We ran isotropic Eliashberg theory in r²SCAN on NdCu2Ge2 (space group I4/mmm, no. 139) and found that its Tc (iso. Eliashberg, r2SCAN) is 0.0 K.

We ran isotropic Eliashberg theory in r²SCAN on L12 Zr3Al and found that its Tc (iso. Eliashberg, r2SCAN) is 0.7 K. As measured, it has a superconducting temperature of 0.73 K.